At the optB88-vdW level, CaCu<sub>4</sub>Zn<sub>2</sub> (I4/mmm, No. 139) shows a theoretical VBM–CBM gap of 0.00 eV. At the HSE06 level, Cu2ZnZrSe4 (I-42m) shows a theoretical VBM–CBM gap of 1.82 eV. At the HSE06 level, the (100) surface of Sr3InAlSi2 (Imm2) (8.5 Å film) shows a theoretical VBM–CBM gap of 0.00 eV. According to LDA, the (110) surface of ScZr4N5 (I4/m) (20.3 Å film) has a theoretical VBM–CBM gap of 0.00 eV. At the HISS level, Ba9In4 (I4/m) shows a theoretical VBM–CBM gap of 0.00 eV. According to HSE06, ordered PbS<sub>0.25</sub>Se<sub>0.5</sub>Te<sub>0.25</sub> (110) (P4/mmm, No. 123) (15.4 Å thick) has a theoretical VBM–CBM gap of 0.83 eV. According to HISS, Mn<sub>6</sub>Fe<sub>6</sub>CoNi<sub>2</sub> (Cm, No. 8) has a theoretical VBM–CBM gap of 0.00 eV. At the N12-SX level, a (110)-oriented surface of cadmium sulfide (CdS) (P4<sub>2</sub>/mnm, No. 136) (12.5 Å thick) shows a theoretical VBM–CBM gap of 0.19 eV. Experimentally, bulk CdS (greenockite, P63mc) has a band gap of 2.4 eV. At the HSE06 level, orthorhombic cobalt diselenide (010) (Pnnm, No. 58) (8.6 Å thick) shows a theoretical VBM–CBM gap of 0.00 eV. In experiments on bulk CoSe2 (pyrite, Pa-3), the band gap is 0 eV (a metal, no gap). At the HSE06 level, In<sub>4</sub>As<sub>3</sub>PS<sub>8</sub>Se<sub>8</sub> (C2, No. 5) shows a theoretical VBM–CBM gap of 2.40 eV. According to HSE06, Ru<sub>4</sub>NiSi<sub>5</sub> (100) (C2/m, No. 12) (17.6 Å thick) has a theoretical VBM–CBM gap of 0.00 eV. At the HSE06 level, MgZrN<sub>2</sub> (R-3m, No. 166) shows a theoretical VBM–CBM gap of 2.03 eV.